[LAK on r2SCAN geometries] amorphous InGaZnO4 of low density (5.24 g/cm³), Zn atom (neighbours O at 1.94, 2.06 and 2.17 Å; H at 1.61 Å; nearest metal Zn at 2.89 Å; 1.61 Å from the defect) at an O vacancy holding two H (charge 0; as two H on metals; the missing O was bonded to 2 Ga and 2 Zn; nearest metals Ga at 1.8 Å, Zn at 2.1 Å, Ga at 2.7 Å, Zn at 2.7 Å and Zn at 3.6 Å) (remark: such values missed their lab check; a learned potential made the glass; includes a lasting rearrangement of the glass): quadrupole coupling C_Q of ⁶⁷Zn = 25.4 MHz, field-gradient asymmetry η = 0.73